Calculated properties

At the r²SCAN+rVV10 level, Pt2InF8 [C2/m] shows a density of states within about 0.4 eV of the Fermi level of 0.230 states/eV per atom.
At the r²SCAN+SOC level, NiPt2Au9 [C2/m] (+1.5% biaxial strain in the (001) plane) shows a density of states within about 0.4 eV of the Fermi level of 0.525 states/eV per atom.
According to HISS+SOC, Hf2TaV3C4 [C2] has a density of states within about 0.4 eV of the Fermi level of 0.256 states/eV per atom and an energy of mixing from HfV2C2 and HfTa2C2 in the Immm structure of 29.70 meV/atom.
According to BLYP, InAlB2Sb4 [Pmm2] has a density of states within about 0.4 eV of the Fermi level of 0.095 states/eV per atom.